First-principles data

Formula; Symmetry; Theory; Remark; Mixing energy relative to Al2TiO5 and Ga2TiO5 in the Cmcm structure [meV atom⁻¹]
AlGaTiO5; Cmc21, #36; HSE06 hybrid DFT; doubtful: it includes the strain energy of another functional's geometry; 4.468